Computed values

At the r²SCAN molecular dynamics level, a recoiling P atom in GaP in F-43m (bonded to 4 Ga, 144-atom cell at 0 K, kicked along [1 0.08 0.09], 55° from pointing at a bonded neighbour, on a line that passes 1.4 Å from the Ga atom 4.3 Å ahead, one trajectory after a recoil of 15.7 eV) shows a displacement of the primary knock-on atom from its lattice site at 39.7 fs of 2.88 Å, a displacement of the primary knock-on atom from its lattice site at 57.13 fs of 3.18 Å, a displacement of the primary knock-on atom from its lattice site at 89.73 fs of 3.37 Å, a displacement of the primary knock-on atom from its lattice site at 131.38 fs of 3.70 Å, a displacement of the primary knock-on atom from its lattice site at 196.56 fs of 4.60 Å and a displacement of the primary knock-on atom from its lattice site at 289.37 fs of 4.67 Å. According to r²SCAN molecular dynamics, a recoiling Ga atom in ordered In0.5Ga0.5As (CuAu-ordered zinc blende structure, bonded to 4 As, 144-atom cell at 0 K, kicked about 3° off [001], 55° from pointing at a bonded neighbour, on a line that passes 1.9 Å from the As atom 4.6 Å ahead, one trajectory after a recoil of 14.3 eV) has a displacement of the primary knock-on atom from its lattice site at 652.35 fs of 5.55 Å. At the r²SCAN molecular dynamics level, a recoiling Ga atom in GaN in P63mc (wurtzite structure, bonded to 4 N, 192-atom cell at 0 K, kicked about 3° off the line of one of its bonds, towards that neighbour, 3° from pointing at a bonded neighbour, 108° from the c axis, on a line that passes 0.1 Å from the N atom 1.9 Å ahead, one trajectory after a recoil of 27.1 eV) shows a displacement of the primary knock-on atom from its lattice site at 5.2 fs of 0.44 Å, a displacement of the primary knock-on atom from its lattice site at 7.81 fs of 0.64 Å, a displacement of the primary knock-on atom from its lattice site at 11.68 fs of 0.89 Å, a displacement of the primary knock-on atom from its lattice site at 17.33 fs of 1.16 Å, a displacement of the primary knock-on atom from its lattice site at 26.34 fs of 1.50 Å and a displacement of the primary knock-on atom from its lattice site at 39.35 fs of 1.85 Å. At the r²SCAN molecular dynamics level, a recoiling S atom in WS2 (2H polytype, bonded to 3 W, 150-atom cell at 0 K, at r2SCAN+rVV10's lattice, kicked about 3° off [000-1], 128° from pointing at a bonded neighbour, on a line that passes 0.2 Å from the W atom 4.7 Å ahead, one trajectory after a recoil of 9.09 eV) shows a displacement of the primary knock-on atom from its lattice site at 4.37 fs of 0.32 Å, a displacement of the primary knock-on atom from its lattice site at 5.95 fs of 0.43 Å, a displacement of the primary knock-on atom from its lattice site at 9.26 fs of 0.65 Å, a displacement of the primary knock-on atom from its lattice site at 12.83 fs of 0.87 Å, a displacement of the primary knock-on atom from its lattice site at 18.92 fs of 1.20 Å and a displacement of the primary knock-on atom from its lattice site at 26.47 fs of 1.52 Å. At the r²SCAN molecular dynamics level, a recoiling Al atom in AlAs in #216 (bonded to 4 As, 144-atom cell at 0 K, kicked along [0.34 0.92 -1], 49° from pointing at a bonded neighbour, on a line that passes 1.0 Å from the Al atom 3.9 Å ahead, one trajectory after a recoil of 9.95 eV) shows a displacement of the primary knock-on atom from its lattice site at 407.08 fs of 4.81 Å and a displacement of the primary knock-on atom from its lattice site at 606.74 fs of 5.07 Å. At the r²SCAN molecular dynamics level, a recoiling C atom in SiC in #216 (bonded to 4 Si, 184-atom cell at 0 K, kicked along [-0.2 -1 -0.57], 29° from pointing at a bonded neighbour, on a line that passes 0.9 Å from the Si atom 1.6 Å ahead, one trajectory after a recoil of 35.7 eV) shows a displacement of the primary knock-on atom from its lattice site at 2.35 fs of 0.55 Å, a displacement of the primary knock-on atom from its lattice site at 3.31 fs of 0.75 Å, a displacement of the primary knock-on atom from its lattice site at 4.84 fs of 1.02 Å, a displacement of the primary knock-on atom from its lattice site at 7.31 fs of 1.37 Å, a displacement of the primary knock-on atom from its lattice site at 10.6 fs of 1.84 Å and a displacement of the primary knock-on atom from its lattice site at 16.37 fs of 2.46 Å.